Calculations on the aqueous [Si(C$_3$H$_2$O$_4$)$_2$(OH)$_2$]²⁻ ion (octahedral, singlet, ligand bound by 4 carboxyl O; ligand, in any protonation state: malonate) with ωB97M-V/SMD//B3LYP-D4 with no outer waters yield a minimum Wiberg bond order between Si and a carboxyl O of the ligand of 0.45, a WBI_max for Si–O(carboxyl) of 0.47 and a WBI of the Si–O(hydroxide) bond of 0.61.